DFT results

Q: What does r²SCAN give for Ru at the coincidence interface between Rh(111) and bcc Ta(110) (most strongly compressed Rh site, area per solute 0.75 nm², surface cells matched 6:5, θ = 19.5°, ε(Ta) = -0.4% and -2.4%) (remark: not checked against measurements; an idealized interface, with no sites tried inside the Ta)?
A: The dopant or impurity segregation energy, bulk Rh substitutional site as zero (negative if trapped) is 0.06 eV.

Task: estimate the r²SCAN result for Co segregated to the coincidence interface between Rh(111) and TiN(001) (substitutional at the Rh site under greatest compression, 1.00 nm² per solute, 16:11 supercell matching, rotation 4.3°, in-plane strain in TiN of 2.4% and -0.8%) (remark: not checked against measurements; an idealized interface, with no sites tried inside the TiN).
Answer: dopant or impurity segregation energy, bulk Rh substitutional site as zero (negative if trapped) -0.11 eV